Calculated properties

Q: What does DFT-LDA give for fluorite cadmium fluoride [No. 225] (biaxially strained by +1.6% in the (001) plane)?
A: The average electron effective mass is 0.36 m₀.
In the lab, unstrained CdF2 (Fm-3m) shows an electron mass of 0.4 m_e.

Task: estimate the DFT (PBE) result for As2 S1 Zr2 [No. 164] (remark: doubtful: the gap is so narrow that the bands may be inverted).
Answer: average electron effective mass 0.40 m₀

Q: What does r2SCAN meta-GGA give for ScAlP2 [P3m1]?
A: The average electron effective mass is 0.77 m₀.

Task: estimate the DFT (PBEsol) result for rock-salt barium selenide.
Answer: average electron effective mass 0.39 m₀